{"formula": "N₂ adsorbed on a (110) molybdenum surface already carrying 2.3 ethylcyclopentadienyl ligands per square nanometer", "case": "A = 1.75 nm²", "xc": "RPBE//rev-vdW-DF2", "remark": "the same calculation in rev-vdW-DF2 missed its lab check on clean surfaces", "adsorption energy, with more negative values meaning stronger binding [eV]": -0.23}